First-principles data

LaMgNi2Zn2 (space group P-3m1)
functional: r²SCAN
average volume per atom: 17.6 Å³/atom

Pr$_2$Te$_4$O$_{11}$ (space group C2/c)
functional: r²SCAN
VB1–VB2 splitting: 0.14 eV

Hf$_4$Mn$_3$Co (space group P2/m)
functional: r²SCAN
number of electrons in occupied 5d states per Hf atom: 3.2
hafnium 5d band centre (filled states only, Fermi level at zero): -2.05 eV
number of electrons in occupied 3d states per Mn atom: 5.7
manganese 3d band centre (filled states only, Fermi level at zero): -2.44 eV
number of electrons in occupied 3d states per Co atom: 7.8
cobalt 3d band centre (filled states only, Fermi level at zero): -2.35 eV

La$_5$Ir$_2$AgIn$_2$ (space group P4/mbm)
functional: r²SCAN
average volume per atom: 28.8 Å³/atom

Tl$_4$AgZn$_3$F$_{12}$ (space group Im-3m)
functional: r²SCAN
CBM effective mass: 11.00 mₑ

Ba5In3 (space group P4/ncc)
functional: r²SCAN
average volume per atom: 46.0 Å³/atom

Nb$_4$Mn$_3$Ru (space group Pmmm)
functional: r²SCAN
bulk modulus: 237 GPa

TiOF (space group P4$_1$2$_1$2)
functional: r2SCAN+U
Ti–O nearest-neighbor distance: 1.84 Å
Ti–F nearest-neighbor distance: 2.12 Å

Ge(PO$_4$)F (space group Pnma)
functional: r²SCAN
VB1–VB2 splitting: 0.00 eV

CaMg$_5$Sn$_6$ (space group Immm)
functional: r²SCAN
Ca 3d partial density of states at the Fermi level per eV per Ca atom: 0.40
Sn 5s partial density of states at the Fermi level per eV per Sn atom: 0.067
Sn 5p partial density of states at the Fermi level per eV per Sn atom: 0.45

LaMgAgSi$_2$ (space group I-4m2)
functional: r²SCAN
bulk modulus: 81 GPa

AuGaS2 (space group Fdd2)
functional: r²SCAN
centre of gravity of the occupied S 3p states with respect to the top of the valence band: -3.15 eV

CuGa$_5$Te$_8$ (space group C2)
functional: r2SCAN+rVV10
heat of formation: -0.37 eV atom⁻¹

Ag$_9$Si$_2$O$_8$(NO$_3$) (space group P1)
functional: r²SCAN
shear modulus μ: 13.8 GPa
Young's modulus (Y): 39.2 GPa
Poisson's ratio: 0.42
ρ: 6.34 g/cc
bulk modulus B: 67.5 GPa
universal elastic anisotropy (A$_U$): 1.4

La$_6$AgIn$_5$ (space group Cmmm)
functional: r²SCAN
avg. Bader vol. (La): 26.3 Å3
avg. Bader vol. (Ag): 30.7 Å3
avg. Bader vol. (In): 36.0 Å3

SrCa4Zn5 (space group P4/mmm)
functional: r²SCAN
DOS at E$_F$: 0.61 per eV per atom